{"compound": "gas-phase reaction La(vinyl)3 → La(vinyl)2 + vinyl", "method": "ωB97M(2)//PBE0-D3(BJ)", "remark": "not checked against measurements", "bond dissociation enthalpy at 298 K [kJ/mol]": 327.6}
{"compound": "aqueous [Zn(C2O4)(OH)(H2O)2]⁻", "system": "trigonal bipyramidal, singlet, ligand bound by 2 carboxyl O; ligand, in any protonation state: oxalate", "method": "ωB97M-V/SMD//B3LYP-D4 with 12 explicit outer waters", "total intrinsic atomic orbital charge on the outer waters [e]": -0.25}
{"compound": "fully OH-covered 4H-SiC(0001) with one OH on each top Si site", "system": "Mo(CO)6 adsorbed, 0.98 nm² of surface per supercell", "method": "r2SCAN+rVV10", "remark": "on the hexagonally stacked one of this polytype's two terraces", "shortest distance from the molecule's O to the surface's H [Å]": 2.36, "net Bader charge of the adsorbed molecule [e]": 0.00}
{"compound": "atomic O adsorbed on Ru(0001) precovered with 0.6 cymene per nm²", "system": "1.59 nm² cell, cymene: p-cymene", "method": "rev-vdW-DF2", "shortest bond from adsorbate O to surface Ru [Å]": 1.99}
{"compound": "EtCp/IrAl(110) (Al/Ir-terminated)", "system": "slab area 1.79 × 10⁻¹⁴ cm² per cell", "method": "r2SCAN+rVV10//rev-vdW-DF2", "remark": "not checked against measurements", "mean formation energy per adsorbate (0.6 per nm², against CH4(g) and H2(g)) [eV]": 6.36, "mean formation energy per adsorbate (1.1 per nm², against CH4(g) and H2(g)) [eV]": 6.36, "mean formation energy per adsorbate (1.7 per nm², against CH4(g) and H2(g)) [eV]": 6.46, "mean formation energy per adsorbate (2.2 per nm², against CH4(g) and H2(g)) [eV]": 6.52, "mean formation energy per adsorbate (2.8 per nm², against CH4(g) and H2(g)) [eV]": 6.72, "mean formation energy per adsorbate (3.9 per nm², against CH4(g) and H2(g)) [eV]": 6.97}
{"compound": "amorphous InGaZnO4 of low density (5.53 g/cm³)", "system": "Zn atom (bonded to 3 O; to 4 O without the defect; 2.70 Å from the defect) at an O vacancy holding one H (charge +1; as H on metal; the missing O was bonded to 2 In and 1 Zn; nearest metals In at 2.1 Å, In at 2.1 Å, Zn at 2.7 Å, Zn at 3.6 Å and Zn at 3.6 Å)", "method": "DFT-r2SCAN", "remark": "such values missed their lab check; a learned potential made the glass", "quadrupole coupling C_Q of ⁶⁷Zn [MHz]": 54.4, "field-gradient asymmetry η": 0.01}
{"compound": "HCl/m-ZrO₂(1̄11) at a coverage of 10.5 HCl per nm², starting from the clean surface", "system": "periodic surface cell, 1.33 nm² in area", "method": "HSE06//r2SCAN+rVV10", "remark": "a rebuilt layer, which a real surface needn't reach", "highest occupied level of the slab (relative to vacuum) [eV]": -7.67, "lowest unoccupied level of the slab (relative to vacuum) [eV]": -3.14}
{"compound": "beta-Si₃N₄", "system": "Al_Si–Oᵢ complex, charge +1, spin 1, about C1 symmetry, nucleus: Al with 4 N at 1.79 to 1.95 Å and 1 O at 1.92 Å, part of the defect, 1.88 Å from the atom with the most spin", "method": "DFT-HSE06", "remark": "the isotropic part lacks core polarization", "principal ²⁷Al hyperfine value (smallest in size) [MHz]": -23.2, "principal ²⁷Al hyperfine value (middle in size) [MHz]": -23.6, "principal ²⁷Al hyperfine value (largest in size) [MHz]": -23.9}